{"formula": "Ti5In2Sb", "sg": "I4/mmm", "case": "(100)-oriented surface, slab thickness = 4.1 Å", "xc": "HSE12s", "vacuum work function [eV]": 4.1}
{"formula": "NbS2", "case": "2D sheet", "xc": "LDA", "vacuum work function [eV]": 5.5}
{"formula": "Ca3PtAl3Sn2", "case": "(10-10) film, about 12 Å thick (on the ordered crystal's own axes), with Mg for the outermost Ca", "xc": "r2SCAN", "vacuum work function [eV]": 4.3}
{"formula": "Ba4Mg5Y", "sg": "P4/mmm", "case": "(110) surface, 8.7 Å film", "xc": "r2SCAN", "vacuum work function [eV]": 2.7}
{"formula": "MgTi2Nb", "sg": "P4/mmm", "case": "(110)-oriented surface, slab thickness = 7.0 Å", "xc": "r2SCAN+SOC", "vacuum work function [eV]": 4.2}
{"formula": "In8Se", "case": "(100) film, about 11 Å thick, with Al for the outermost In", "xc": "PBEsol", "vacuum work function [eV]": 4.1}
{"formula": "Ca3Mg4Y2", "case": "(0001) surface slab, slab thickness of about 10 Å, surface indexed in the ordered cell", "xc": "SCAN+rVV10", "vacuum work function [eV]": 2.7}
{"formula": "Zr3Mn3Ge2Si", "case": "(10-10) surface slab, ~11 Å thick, indexed on the ordered crystal's axes, outermost Ge replaced by Ga", "xc": "HSE06", "remark": "doubtful", "vacuum work function [eV]": 3.6}
{"formula": "YFe4As2", "sg": "P4_2/mnm", "case": "(100)-oriented surface, slab thickness = 10.7 Å", "xc": "HISS", "remark": "doubtful", "vacuum work function [eV]": 4.7}
{"formula": "Ni2AuCu8", "case": "(001) film, about 11 Å thick (on the ordered crystal's own axes), with Ag for the outermost Cu", "xc": "r2SCAN", "vacuum work function [eV]": 4.2}
{"formula": "CoPtCu2", "sg": "I-4m2", "case": "(100)-oriented surface, slab thickness = 3.7 Å", "xc": "r2SCAN", "vacuum work function [eV]": 4.8}
{"formula": "Ti2Se", "sg": "C2/m", "case": "(100)-oriented surface, slab thickness = 13.7 Å", "xc": "r2SCAN", "vacuum work function [eV]": 4.1}